## cubic K3BiS3 (P213, No. 198)
r²SCAN+rVV10 and r²SCAN results
largest shear thickness coupling k2: 0.2 %
largest clamped film e31f: 0.05 C/m²
largest harvesting figure: 0.03 GPa

## orthorhombic Ca2Ru2O7 (Ima2, No. 46)
r²SCAN and HSE06 results
largest shear thickness coupling k2: 0.4 %
largest clamped film e31f: 0.21 C/m²
largest harvesting figure: 0.16 GPa

## cubic AgI (F-43m, No. 216)
r²SCAN+rVV10 and r²SCAN results
largest shear thickness coupling k2: 12.6 %
largest clamped film e31f: 0.31 C/m²
largest harvesting figure: 1.7 GPa

## triclinic Ba2Se3S (P1, No. 1)
r²SCAN+rVV10 and r²SCAN results
largest shear thickness coupling k2: 0.7 %
largest clamped film e31f: 0.12 C/m²
largest harvesting figure: 0.17 GPa

## monoclinic Co(IO3)2 (P21, No. 4)
r²SCAN and HSE06 results
largest shear thickness coupling k2: 27.9 %
largest clamped film e31f: 0.40 C/m²
largest harvesting figure: 1.6 GPa

## Ge3P4 (P-43m)
r²SCAN results
largest shear thickness coupling k2: 0.9 %
largest clamped film e31f: 0.27 C/m²
largest harvesting figure: 0.53 GPa

## tetragonal K5Pr4Si4O16F (I-4, No. 82)
r²SCAN results
largest shear thickness coupling k2: 0.1 %
largest clamped film e31f: 0.20 C/m²
largest harvesting figure: 0.41 GPa

## orthorhombic Zn5Te4S (Imm2, No. 44)
r²SCAN+rVV10 and r²SCAN results
largest shear thickness coupling k2: 0.1 %
largest clamped film e31f: 0.06 C/m²
largest harvesting figure: 0 GPa

## half-Heusler DyNiBi
r²SCAN results
largest shear thickness coupling k2: 0.4 %
largest clamped film e31f: 0.25 C/m²
largest harvesting figure: 0.31 GPa

## monoclinic CdGeAsP (Cc, No. 9)
r²SCAN results
largest shear thickness coupling k2: 0.2 %
largest clamped film e31f: 0.17 C/m²
largest harvesting figure: 0.2 GPa

## trigonal ZnS (P3m1, No. 156)
r²SCAN results
largest shear thickness coupling k2: 0.4 %
largest clamped film e31f: 0.14 C/m²
largest harvesting figure: 0.27 GPa

## hexagonal SrZrSi3O9 (P-6c2, No. 188)
r²SCAN results
largest shear thickness coupling k2: 0.2 %
largest clamped film e31f: 0.11 C/m²
largest harvesting figure: 0.16 GPa

## tetragonal BaSi2P2 (P42mc, No. 105)
r²SCAN results
largest shear thickness coupling k2: 0.0 %
largest clamped film e31f: 0.03 C/m²
largest harvesting figure: 0.01 GPa

## cubic RhSbTe (P213, No. 198)
r²SCAN results
largest shear thickness coupling k2: 0.2 %
largest clamped film e31f: 0.23 C/m²
largest harvesting figure: 0.21 GPa

## Ga5O7(OH) (P63mc)
r²SCAN results
largest shear thickness coupling k2: 2.9 %
largest clamped film e31f: 0.50 C/m²
largest harvesting figure: 2.5 GPa

## TbFe3(BO3)4 (R32)
r²SCAN+U and HSE06 results
largest shear thickness coupling k2: 10.6 %
largest clamped film e31f: 1.52 C/m²
largest harvesting figure: 19.7 GPa